r2SCAN meta-GGA predicts that a monoclinic La3FeAu(010) slab in C2/m, no. 12 (3.8 Å thick layer) has a mean distance to the closest neighbouring atom of 2.537 Å, a slab thickness d between the centres of the outermost atoms of 2.651 Å and a minimum nearest-neighbour distance of 2.138 Å.

r2SCAN meta-GGA predicts that a tetragonal BaAuAl2Ge(100) slab in I4mm, no. 107 (6.6 Å thick layer) has a mean distance to the closest neighbouring atom of 2.762 Å, a slab thickness d between the centres of the outermost atoms of 4.696 Å and a minimum nearest-neighbour distance of 2.559 Å.

HSE06 hybrid DFT gives a rhombohedral ordered Ga0.75Al0.25N(11-20) slab in R3m, no. 160 (7.9 Å thick layer) a mean distance to the closest neighbouring atom of 1.874 Å, a slab thickness d between the centres of the outermost atoms of 6.420 Å and a minimum nearest-neighbour distance of 1.782 Å.

r2SCAN meta-GGA predicts that an orthorhombic CuAsSe(100) slab in Pnma, no. 62 (11.6 Å thick layer) has a mean distance to the closest neighbouring atom of 2.344 Å, a slab thickness d between the centres of the outermost atoms of 9.919 Å and a minimum nearest-neighbour distance of 2.311 Å.

r2SCAN meta-GGA predicts that the (100) surface of TiPt5 in Cmmm (3.9 Å film) has a mean distance to the closest neighbouring atom of 2.590 Å, a slab thickness d between the centres of the outermost atoms of 1.908 Å and a minimum nearest-neighbour distance of 2.548 Å.

r2SCAN meta-GGA gives a monoclinic Sr3Rh4Zn2(001) slab in C2/m, no. 12 (8.3 Å thick layer) a mean distance to the closest neighbouring atom of 2.684 Å, a slab thickness d between the centres of the outermost atoms of 6.559 Å and a minimum nearest-neighbour distance of 2.473 Å.

r2SCAN meta-GGA predicts that a hexagonal CaPtGa(11-20) slab in P-6m2, no. 187 (6.4 Å thick layer) has a mean distance to the closest neighbouring atom of 2.627 Å, a slab thickness d between the centres of the outermost atoms of 4.303 Å and a minimum nearest-neighbour distance of 2.384 Å.

r2SCAN meta-GGA predicts that a tetragonal ordered Ta0.8Nb0.2(001) slab in I4/m, no. 87 (9.8 Å thick layer) has a mean distance to the closest neighbouring atom of 2.772 Å, a slab thickness d between the centres of the outermost atoms of 8.030 Å and a minimum nearest-neighbour distance of 2.726 Å.

DFT (PBEsol) predicts that the (110) surface of RuCo2Al3 in P4/mmm (8.2 Å film) has a mean distance to the closest neighbouring atom of 2.439 Å, a slab thickness d between the centres of the outermost atoms of 6.242 Å and a minimum nearest-neighbour distance of 2.378 Å.

DFT (PBEsol) gives a (100) slab of ordered Ca3Ga0.5Al0.5 (~13 Å thick ({110} of the parent tetragonal lattice), outermost Al replaced by Zn) a mean distance to the closest neighbouring atom of 3.257 Å, a distance between the outermost atomic planes of 10.61 Å and a shortest interatomic distance between a substituted site and the remainder of the film of 3.028 Å.

r2SCAN meta-GGA gives the (100) surface of Ba4BiI5 in Immm (7.7 Å film) a mean distance to the closest neighbouring atom of 3.416 Å, a slab thickness d between the centres of the outermost atoms of 5.496 Å and a minimum nearest-neighbour distance of 3.377 Å.

r2SCAN meta-GGA gives a hexagonal WMo2CrN4(11-20) slab in P-6m2, no. 187 (7.0 Å thick layer) a mean distance to the closest neighbouring atom of 2.029 Å, a slab thickness d between the centres of the outermost atoms of 5.628 Å and a minimum nearest-neighbour distance of 1.891 Å.

DFT (PBEsol) gives a B19 TiPd(100) slab in Pmma, no. 51 (9.1 Å thick layer) a mean distance to the closest neighbouring atom of 2.637 Å, a slab thickness d between the centres of the outermost atoms of 6.852 Å and a minimum nearest-neighbour distance of 2.607 Å.

DFT (PBEsol) gives a tetragonal MnFe2Ni(110) slab in P4mm, no. 99 (5.2 Å thick layer) a mean distance to the closest neighbouring atom of 2.416 Å, a slab thickness d between the centres of the outermost atoms of 4.067 Å and a minimum nearest-neighbour distance of 2.395 Å.

r2SCAN meta-GGA predicts that the (110) surface of Ba3Au4Cu2 in C2/m (8.5 Å film) has a mean distance to the closest neighbouring atom of 2.782 Å, a slab thickness d between the centres of the outermost atoms of 7.228 Å and a minimum nearest-neighbour distance of 2.531 Å.

DFT (PBEsol) gives a monoclinic Sr2UCu2S5(010) slab in C2/m, no. 12 (3.9 Å thick layer) a mean distance to the closest neighbouring atom of 2.357 Å, a slab thickness d between the centres of the outermost atoms of 4.521 Å and a minimum nearest-neighbour distance of 2.180 Å.

r²SCAN+D3(BJ) gives a free-standing 2D crystal of monoclinic Sc2Sb2Se3Te3 in Cm, no. 8 (layer count 2) a mean distance to the closest neighbouring atom of 2.817 Å, a distance between the outermost atomic planes of 16.93 Å and an average layer-to-layer distance of 9.954 Å.

r2SCAN meta-GGA predicts that a monoclinic CaMgAuAl(110) slab in C2/m, no. 12 (8.1 Å thick layer) has a mean distance to the closest neighbouring atom of 2.687 Å, a slab thickness d between the centres of the outermost atoms of 6.771 Å and a minimum nearest-neighbour distance of 2.497 Å.

HSE06 hybrid DFT gives a tetragonal K3In2Br5(110) slab in I4/mmm, no. 139 (6.5 Å thick layer) a mean distance to the closest neighbouring atom of 3.158 Å, a slab thickness d between the centres of the outermost atoms of 3.377 Å and a minimum nearest-neighbour distance of 3.025 Å.

r2SCAN meta-GGA predicts that a hexagonal RuIr(11-20) slab in P-6m2, no. 187 (6.8 Å thick layer) has a mean distance to the closest neighbouring atom of 2.562 Å, a slab thickness d between the centres of the outermost atoms of 5.185 Å and a minimum nearest-neighbour distance of 2.507 Å.

r2SCAN meta-GGA gives an orthorhombic Co3Cu4(110) slab in Imm2, no. 44 (10.1 Å thick layer) a mean distance to the closest neighbouring atom of 2.439 Å, a slab thickness d between the centres of the outermost atoms of 8.265 Å and a minimum nearest-neighbour distance of 2.369 Å.

DFT (PBEsol) predicts that a hexagonal ZrMn6Ge6(10-11) slab in P6/mmm, no. 191 (7.7 Å thick layer) has a mean distance to the closest neighbouring atom of 2.477 Å, a slab thickness d between the centres of the outermost atoms of 6.365 Å and a minimum nearest-neighbour distance of 2.393 Å.

r2SCAN meta-GGA gives a tetragonal Y4ScS4(101) slab in I4/m, no. 87 (9.1 Å thick layer) a mean distance to the closest neighbouring atom of 2.634 Å, a slab thickness d between the centres of the outermost atoms of 7.878 Å and a minimum nearest-neighbour distance of 2.588 Å.

r2SCAN meta-GGA gives a tetragonal Mg5Zr4(100) slab in I4/mmm, no. 139 (9.8 Å thick layer) a mean distance to the closest neighbouring atom of 3.075 Å, a slab thickness d between the centres of the outermost atoms of 8.088 Å and a minimum nearest-neighbour distance of 3.008 Å.

r2SCAN meta-GGA gives a hexagonal ordered PdIn0.5Ga0.5(11-20) slab in P63/mmc, no. 194 (8.3 Å thick layer) a mean distance to the closest neighbouring atom of 2.563 Å, a slab thickness d between the centres of the outermost atoms of 6.344 Å and a minimum nearest-neighbour distance of 2.486 Å.

r2SCAN meta-GGA gives a tetragonal Hf3Zr2C2N3(110) slab in I4mm, no. 107 (4.6 Å thick layer) a mean distance to the closest neighbouring atom of 2.210 Å, a slab thickness d between the centres of the outermost atoms of 2.382 Å and a minimum nearest-neighbour distance of 2.124 Å.

r2SCAN meta-GGA gives the (110) surface of LaPtGeSi in P21/m (9.0 Å film) a mean distance to the closest neighbouring atom of 2.582 Å, a slab thickness d between the centres of the outermost atoms of 7.874 Å and a minimum nearest-neighbour distance of 2.352 Å.

HSE06 hybrid DFT predicts that a monoclinic Pb4SnSe2Te3(010) slab in Cm, no. 8 (4.4 Å thick layer) has a mean distance to the closest neighbouring atom of 2.900 Å, a slab thickness d between the centres of the outermost atoms of 2.568 Å and a minimum nearest-neighbour distance of 2.737 Å.

r2SCAN meta-GGA gives a monoclinic Ti3GaAl2(100) slab in C2/m, no. 12 (4.2 Å thick layer) a mean distance to the closest neighbouring atom of 2.761 Å, a slab thickness d between the centres of the outermost atoms of 2.925 Å and a minimum nearest-neighbour distance of 2.745 Å.

DFT (PBEsol) gives a (100) slab of SrAuP (~8 Å thick, indexed on the ordered crystal's axes, outermost Au replaced by Hg) a mean distance to the closest neighbouring atom of 2.631 Å, a distance between the outermost atomic planes of 6.871 Å and a shortest interatomic distance between a substituted site and the remainder of the film of 2.500 Å.

r2SCAN meta-GGA gives the (001) surface of Ca4PdIn in C2/c (5.6 Å film) a mean distance to the closest neighbouring atom of 2.903 Å, a slab thickness d between the centres of the outermost atoms of 4.716 Å and a minimum nearest-neighbour distance of 2.725 Å.

r2SCAN meta-GGA predicts that a rhombohedral Ga4BAs3Sb2(11-20) slab in R3m, no. 160 (4.0 Å thick layer) has a mean distance to the closest neighbouring atom of 2.339 Å, a slab thickness d between the centres of the outermost atoms of 2.937 Å and a minimum nearest-neighbour distance of 2.190 Å.